Computed values

Task: estimate the r2SCAN shifted to the HSE06 gap result for CsEuZnO$_{3}$ (Cmcm, orthorhombic).
Answer: n$_{a}$(589 nm) 1.90, refractive index n along [010] at λ = 589 nm 1.75 and refractive index n$_{c}$ at 589 nm 1.82

Task: estimate the r2SCAN+U shifted to the HSE06 gap result for Ac$_{3}$AgCo$_{2}$O$_{9}$ (Cc, monoclinic).
Answer: refractive index (589 nm, 20° from c) 3.91, real part of the refractive index at 589 nm with the electric field 3° off the b axis 4.22 and refractive index at 589 nm in a direction 19° from the a axis 4.18

Task: estimate the r2SCAN+rVV10 shifted to the HSE06 gap result for C5H16CdCl2O9P2 (P-1).
Answer: real part of the refractive index at 589 nm with the electric field 41° off the b axis 1.57, refractive index (589 nm, 30° from c) 1.60 and refractive index at 589 nm in a direction 40° from the a axis 1.65

Q: What does r2SCAN shifted to the HSE06 gap + SOC give for KTl$_{2}$Np$_{3}$O$_{12}$ (R$\bar{3}$m, rhombohedral)?
A: The n(E ⊥ c) at 589 nm is 2.52 and the refractive index n$_{c}$ at 589 nm is 2.25.

Task: estimate the r2SCAN shifted to the HSE06 gap result for RbIrPbH$_{6}$ (P3m1, trigonal).
Answer: n(E ⊥ c) at 589 nm 2.43 and refractive index n$_{c}$ at 589 nm 2.06

Task: estimate the r2SCAN shifted to the HSE06 gap + SOC result for CdTeAt (C2/m, monoclinic).
Answer: refractive index n along [010] at λ = 589 nm 2.71, refractive index (589 nm, 30° from c) 2.86 and refractive index at 589 nm in a direction 37° from the a axis 4.60

Q: What does r2SCAN+rVV10 shifted to the HSE06 gap give for C9H6Br2Cl2N4O2 (P-1)?
A: The refractive index (589 nm, 43° from c) is 1.37, the refractive index (589 nm, 47° from c) is 2.06 and the refractive index at 589 nm in a direction 37° from the a axis is 2.36.

Task: estimate the r2SCAN shifted to the HSE06 gap result for Ca$_{2}$AlTaO$_{6}$ (P2$_{1}$/c, monoclinic).
Answer: refractive index (589 nm, 11° from c) 2.00, refractive index n along [010] at λ = 589 nm 2.00 and refractive index at 589 nm in a direction 24° from the a axis 2.01

Task: estimate the r2SCAN+U shifted to the HSE06 gap result for Li$_{3}$Ni$_{2}$Fe$_{2}$O$_{8}$ (P$\bar{1}$, triclinic).
Answer: real part of the refractive index at 589 nm with the electric field 61° off the b axis 2.62, real part of the refractive index at 589 nm with the electric field 38° off the b axis 2.89 and refractive index (589 nm, 20° from c) 3.44

Task: estimate the r2SCAN+U shifted to the HSE06 gap result for Sr3Fe2O5 (Immm).
Answer: n$_{a}$(589 nm) 2.37, refractive index n along [010] at λ = 589 nm 2.10 and refractive index n$_{c}$ at 589 nm 2.09

Task: estimate the r2SCAN shifted to the HSE06 gap + SOC result for BaPb$_{2}$F$_{6}$ (C2/m, monoclinic).
Answer: refractive index (589 nm, 6° from c) 1.64, refractive index n along [010] at λ = 589 nm 1.66 and index of refraction at 589 nm approximately perpendicular to the bc-plane 1.67

Q: What does r2SCAN+rVV10 shifted to the HSE06 gap give for Pr$_{2}$GeI$_{2}$ (P$\bar{3}$m1, trigonal)?
A: The n(E ⊥ c) at 589 nm is 1.67 and the refractive index n$_{c}$ at 589 nm is 2.92.

Q: What does r2SCAN+U shifted to the HSE06 gap give for RaCrF$_{4}$ (I4/mcm, tetragonal)?
A: The n(E ⊥ c) at 589 nm is 1.55 and the refractive index n$_{c}$ at 589 nm is 1.54.

Task: estimate the r2SCAN+U shifted to the HSE06 gap result for YAc$_{2}$MoO$_{6}$ (P2$_{1}$/c, monoclinic).
Answer: index of refraction at 589 nm for light polarized perpendicular to the ab-plane 2.22, refractive index n along [010] at λ = 589 nm 2.24 and n$_{a}$(589 nm) 2.24

Q: What does r2SCAN+rVV10 shifted to the HSE06 gap give for Ra2PI (R-3m)?
A: The n(E ⊥ c) at 589 nm is 2.66 and the refractive index n$_{c}$ at 589 nm is 2.59.

Task: estimate the r2SCAN+U shifted to the HSE06 gap result for BaFe(SeO$_{4}$)$_{2}$ (P$\bar{1}$, triclinic).
Answer: refractive index (589 nm, nearly ⊥ ab plane) 1.82, real part of the refractive index at 589 nm with the electric field 23° off the b axis 1.88 and refractive index at 589 nm in a direction 51° from the a axis 1.88

Task: estimate the r2SCAN+U shifted to the HSE06 gap result for BaNiRu$_{2}$O$_{8}$ (C2/m, monoclinic).
Answer: refractive index at 589 nm in a direction 28° from the a axis 2.25, refractive index n along [010] at λ = 589 nm 2.41 and refractive index (589 nm, 34° from c) 2.42

Task: estimate the r2SCAN shifted to the HSE06 gap result for K2SbF5 (P21/c).
Answer: index of refraction at 589 nm approximately perpendicular to the bc-plane 1.52, refractive index (589 nm, 6° from c) 1.58 and refractive index n along [010] at λ = 589 nm 1.58

Task: estimate the r2SCAN+U shifted to the HSE06 gap result for Ca$_{4}$VF$_{10}$ (C2/m, monoclinic).
Answer: refractive index at 589 nm in a direction 29° from the a axis 1.50, refractive index n along [010] at λ = 589 nm 1.51 and refractive index (589 nm, 23° from c) 1.51

Q: What does r2SCAN+rVV10 shifted to the HSE06 gap give for C$_{2}$H$_{7}$N$_{5}$O$_{4}$ (P2$_{1}$/c, monoclinic)?
A: The refractive index at 589 nm in a direction 26° from the a axis is 1.45, the refractive index (589 nm, 27° from c) is 1.98 and the refractive index n along [010] at λ = 589 nm is 2.16.

Task: estimate the r2SCAN shifted to the HSE06 gap result for Rb2Hf6O13 (C2/m).
Answer: refractive index n along [010] at λ = 589 nm 1.86, refractive index at 589 nm in a direction 3° from the a axis 1.88 and refractive index (589 nm, nearly ⊥ ab plane) 1.93

Task: estimate the r2SCAN+U shifted to the HSE06 gap result for NiCr$_{2}$V$_{3}$(PO$_{4}$)$_{6}$ (P1, triclinic).
Answer: real part of the refractive index at 589 nm with the electric field 54° off the b axis 1.74, refractive index at 589 nm in a direction 53° from the a axis 1.82 and refractive index (589 nm, 34° from c) 2.05

Task: estimate the r2SCAN+rVV10 shifted to the HSE06 gap result for YSeBr (Pmmn, orthorhombic).
Answer: n$_{a}$(589 nm) 2.31, refractive index n along [010] at λ = 589 nm 2.44 and refractive index n$_{c}$ at 589 nm 2.20

Task: estimate the r2SCAN+rVV10 shifted to the HSE06 gap result for ordered CsK$_{0.5}$Li$_{0.5}$Te (Ibam, orthorhombic).
Answer: n$_{a}$(589 nm) 2.19, refractive index n along [010] at λ = 589 nm 2.19 and refractive index n$_{c}$ at 589 nm 2.17

Q: What does r2SCAN shifted to the HSE06 gap give for Si(PO$_{4}$)(OH) (C2/c, monoclinic)?
A: The refractive index at 589 nm in a direction 5° from the a axis is 1.64, the refractive index (589 nm, nearly ⊥ ab plane) is 1.65 and the refractive index n along [010] at λ = 589 nm is 1.68.

Task: estimate the r2SCAN+rVV10 shifted to the HSE06 gap result for Na$_{4}$OAt$_{2}$ (I4/mmm, tetragonal).
Answer: n(E ⊥ c) at 589 nm 1.99 and refractive index n$_{c}$ at 589 nm 2.00

Q: What does r2SCAN shifted to the HSE06 gap give for NaLi$_{2}$LaAs$_{2}$ (P$\bar{3}$m1, trigonal)?
A: The n(E ⊥ c) at 589 nm is 4.03 and the refractive index n$_{c}$ at 589 nm is 3.78.

Task: estimate the r2SCAN shifted to the HSE06 gap result for AlTiVO$_{6}$ (P4$_{2}$nm, tetragonal).
Answer: n(E ⊥ c) at 589 nm 2.74 and refractive index n$_{c}$ at 589 nm 2.92

Task: estimate the r2SCAN shifted to the HSE06 gap result for Li$_{8}$NpO$_{6}$ (R$\bar{3}$, rhombohedral).
Answer: n(E ⊥ c) at 589 nm 1.76 and refractive index n$_{c}$ at 589 nm 1.79

Q: What does r2SCAN+rVV10 shifted to the HSE06 gap give for W$_{2}$MoTe$_{4}$Se$_{2}$ (P3m1, trigonal)?
A: The n(E ⊥ c) at 589 nm is 4.86 and the refractive index n$_{c}$ at 589 nm is 3.72.

Task: estimate the r2SCAN shifted to the HSE06 gap result for Pr2(HPO3)3·H2O (P21/c).
Answer: refractive index n along [010] at λ = 589 nm 1.67, refractive index (589 nm, 4° from c) 1.68 and index of refraction at 589 nm approximately perpendicular to the bc-plane 1.71

Task: estimate the r2SCAN+rVV10 shifted to the HSE06 gap result for C$_{10}$H$_{15}$ClN$_{4}$OSZn (P$\bar{1}$, triclinic).
Answer: refractive index at 589 nm in a direction 26° from the a axis 1.62, refractive index (589 nm, 28° from c) 1.93 and real part of the refractive index at 589 nm with the electric field 41° off the b axis 2.54